First-principles data

When MgCdHgSe3 in P3m1 is calculated with PBEsol (remark: doubtful: the gap is so narrow that the bands may be inverted), the hole mass (harmonic mean over directions) is 0.080 m_e.
When BaPbZr2O6 in Pmm2 (+3% biaxial strain in the (001) plane) is calculated with PBE (remark: doubtful), the hole mass (harmonic mean over directions) is 1.703 m_e.
When a sheet of NbMo2ReS8 (+2% biaxial strain in its plane) is calculated with PBE, the hole mass (harmonic mean over directions) is 3.367 m_e, the energy relative to the unstrained cell is 11.55 meV/atom and the mean in-plane stress, positive in tension is 2.972 N/m.
When ordered Sn0.5Si0.5O2 in C2221 is calculated with LDA, the hole mass (harmonic mean over directions) is 2.788 m_e and the highest zone-centre vibration of the computed cell is 1040 cm⁻¹.
When cubic LaAlO3 in Pm-3m (-0.5% biaxial strain in the (001) plane) is calculated with LAK (remark: doubtful), the hole mass (harmonic mean over directions) is 0.937 m_e.
When LuAl3O6 in R3 (+0.8% uniaxial strain along [1-100]) is calculated with PBE (remark: doubtful), the hole mass (harmonic mean over directions) is 2.393 m_e.
We ran r2SCAN on Ga2AlSbAs2 in Cm (+2% biaxial strain in the (001) plane, other dimensions held) and found that its hole mass (harmonic mean over directions) is 0.128 m_e, its energy relative to the unstrained cell is 9.134 meV/atom and its mean in-plane stress, positive in tension is 2.906 GPa.
We ran TPSS on ZnSiN2 in R3m and found that its hole mass (harmonic mean over directions) is 0.567 m_e.